First-principles data

Formula; Space group; Functional; Remark; Result
Ag2V3PoS6; P-62m; DFT-r2SCAN; -; "theoretical E_g^dir 0.22 eV; theoretical energy gap including spin-orbit interaction 0.17 eV"
AmRe3O12; P63/m; DFT-r2SCAN; -; mean atomic volume 17.6 Å3/atom
Y3AuC; Pnma; DFT-r2SCAN; -; "4d orbital population per Y atom (occupied states) 2.0; 5d orbital population per Au atom (occupied states) 9.5; centroid of the occupied Au 5d PDOS (E_F = 0) -4.86 eV; 2p orbital population per C atom (occupied states) 3.4; centroid of the occupied C 2p PDOS (E_F = 0) -1.78 eV"
FrNiCoF6; Imma; r2SCAN+U; -; "francium electric field gradient (V_zz) -3.54 ×10²¹ V/m²; electric field gradient asymmetry η at the francium nucleus 0.55; nickel electric field gradient (V_zz) -3.59 ×10²¹ V/m²; electric field gradient asymmetry η at the nickel nucleus 0.06; magnitude of the Ni quadrupole coupling constant 14.1 MHz; max. NQR freq. (Ni) 7.04 MHz"
La3Ru2Ag; P4/mmm; DFT-r2SCAN; -; "450 nm reflectance 56 %; 550 nm reflectance 55 %; 633 nm reflectance 54 %; 650 nm reflectance 54 %"
Ba2CeNbO6; C2/m; r2SCAN+U; -; "magnitude of the Nb quadrupole coupling constant 5.82 MHz; max. NQR freq. (Nb) 0.900 MHz"
Mg2Zr3Pd3; P63/mcm; DFT-r2SCAN; -; ρλ along the worst axis 19.0 ×10⁻¹⁶ Ω m²
MgAg4; C2/m; DFT-r2SCAN; -; "imaginary part of the interband dielectric function at 3 eV 3.9; imaginary part of the interband dielectric function at 5 eV 3.5"
VP4O12; C2/c; r2SCAN+U; -; m_h at 6° to [001] 33 m_e
BiInTeS2; P21/m; r2SCAN+rVV10; -; "band gap pressure coefficient -64.6 meV/GPa; theoretical change in band gap per unit volumetric strain 1.79 eV; theoretical rate of change of the minimum vertical gap with the natural logarithm of volume 1.41 eV; bulk modulus B 27.8 GPa"
Rb3Li2YF9; P-3m1; DFT-HSE06; -; theoretical spin-resolved band gap (one channel) 9.71 eV
K4La3NpSe8; R-3m; r2SCAN+rVV10; -; "magnitude of m_s(Np) with SOC 3.60 μ_B; net spin moment μ_S from a spin-orbit calculation 3.87 μB per formula unit"
La4Ir2Sb; Cmcm; DFT-r2SCAN; -; "5s orbital population per Sb atom (occupied states) 1.5; centroid of the occupied Sb 5s PDOS (E_F = 0) -9.01 eV; 5p orbital population per Sb atom (occupied states) 3.8; centroid of the occupied Sb 5p PDOS (E_F = 0) -2.19 eV"
Y2IrSi; Amm2; DFT-r2SCAN; metallic, and in good metals electrons carry most of the heat; "electronic heat conductivity λ_e at 300 K by the Wiedemann–Franz–Lorenz law 11 W/mK; bulk modulus divided by modulus of rigidity 3.11; longitudinal elastic wave velocity (v_l) 4.33 km/s; transverse sound velocity 2.06 km/s; v_m 2.31 km/s; Debye temperature (Θ_D) 246 K; κ_L,min 0.60 W/mK"
Tl2PaNp2Se6; C2/m; DFT-HSE06; -; theoretical band gap 1.94 eV
RaLaCoIrO6; P1; r2SCAN+U; -; "nearest-neighbour bond length d(Ir–O) 1.96 Å; nearest-neighbour bond length d(Co–O) 2.08 Å; nearest-neighbour bond length d(La–O) 2.44 Å; nearest-neighbour bond length d(Ra–O) 2.68 Å"
Cs3Rb2KH6; C2/m; r2SCAN+rVV10; -; "mean atoms-in-molecules (AIM) basin volume for Cs 41.2 Å³; mean atoms-in-molecules (AIM) basin volume for Rb 31.7 Å³; mean atoms-in-molecules (AIM) basin volume for K 25.1 Å³; mean atoms-in-molecules (AIM) basin volume for H 20.3 Å³"
Nb2CrFe; Fm-3m; DFT-r2SCAN; -; "Nb 4d PDOS at E_F (states/eV/Nb atom) 0.33; Cr 3d PDOS at E_F (states/eV/Cr atom) 0.56; Fe 3d PDOS at E_F (states/eV/Fe atom) 0.49"
Ba3MgAg2; P4/mmm; DFT-r2SCAN; -; "optical absorption per unit volume of a small spherical particle in water between 400 and 700 nm 24 μm²/μm³; optical absorption per unit volume of a small spherical particle in water between 700 and 1350 nm 16 μm²/μm³"
Ca2LaPaO6; R3; DFT-r2SCAN; -; "energy above the convex hull 77 meV per atom; E_coh per atom 6.75 eV/atom; density ρ 5.78 g/cm3; energy of formation including the spin-orbit interaction -3.615 eV/atom"
Nb3Co8Zn; R3m; DFT-r2SCAN; -; "ħω_p 2.39 eV; root-mean-square Fermi velocity 1.52 ×10⁵ m/s; bulk resistivity × electron mean free path 14.8 ×10⁻¹⁶ Ω m²; minimum plasma frequency 2.05 eV; Drude plasma energy (maximum over directions) 2.55 eV; electrical resistivity times electron mean free path (ρ·λ) for transport along the best axis 13.2 ×10⁻¹⁶ Ω m²"
CaAuCd; Pnma; DFT-r2SCAN; -; "C11 82.5 GPa; C12 49.8 GPa; C13 39.7 GPa; C22 79.1 GPa; C23 55.8 GPa; C33 100 GPa"
AgMnTe2; R-3m; DFT-HSE06; -; theoretical band gap 0.00 eV
Tb4N2Se3; C2/m; DFT-r2SCAN; -; "mean atoms-in-molecules (AIM) basin volume for Tb 16.8 Å³; mean atoms-in-molecules (AIM) basin volume for N 18.4 Å³; mean atoms-in-molecules (AIM) basin volume for Se 34.7 Å³"